Computed values

- BaBi3 (Pm-3m): OFR2 (remark: doubtful) average DOS within approximately ±0.4 eV of the Fermi level 0.582 states/eV per atom
- Ni3Al (P6_3/mmc), point defect V_Ni^{×}, 24-atom simulation cell: HSE12 average DOS within approximately ±0.4 eV of the Fermi level 0.223 states/eV per atom, spin polarisation near the Fermi level 14.27 %, largest local spin magnetic moment μ_spin 0.838 μB
- LaPdGa (P-6m2), point defect In_Ga, 1/12 substitution: PBEsol average DOS within approximately ±0.4 eV of the Fermi level 0.747 states/eV per atom
- TiRu2Pt2Al3 (P4mm), point defect Au_Ru (next to 4 Al, 1 Pt, 5 Ru and 4 Ti), 1/8 substitution: r2SCAN+SOC average DOS within approximately ±0.4 eV of the Fermi level 0.372 states/eV per atom
- MoRu4Al3 (I4/mmm), point defect Ir_Ru, 1/16 substitution: PBEsol (remark: doubtful) average DOS within approximately ±0.4 eV of the Fermi level 0.417 states/eV per atom
- Hf3Co (Cmcm), neutral Hf vacancy (15-fold site), 24-atom cell: r2SCAN+rVV10 average DOS within approximately ±0.4 eV of the Fermi level 1.030 states/eV per atom
- Ta2Co3Au2 (R-3m), point defect Co_i^{×}, 28-atom simulation cell: r²SCAN (remark: doubtful: the cells may be in different spin or electronic states, so their differences needn't come from the stated change) average DOS within approximately ±0.4 eV of the Fermi level 0.553 states/eV per atom
- Ti12PtIn3 (P4/mmm), neutral Ti vacancy (site 4 of 5), 32-atom cell: PBEsol average DOS within approximately ±0.4 eV of the Fermi level 1.381 states/eV per atom
- Mo3SnS6Se2 (P3m1): vdW-DF2 average DOS within approximately ±0.4 eV of the Fermi level 0.078 states/eV per atom
- TiTa5 (P2_1/m), point defect Mo_Ti, 1/4 substitution: HSEsol average DOS within approximately ±0.4 eV of the Fermi level 1.076 states/eV per atom
- Co4NiSi5 (P4/m): N12 average DOS within approximately ±0.4 eV of the Fermi level 0.696 states/eV per atom, spin polarisation near the Fermi level -11.85 %, largest local spin magnetic moment μ_spin 0.190 μB
- CaSc2Pd2 (P4/mbm), point defect Pd_i^{×}, 30-atom simulation cell: PBEsol average DOS within approximately ±0.4 eV of the Fermi level 0.797 states/eV per atom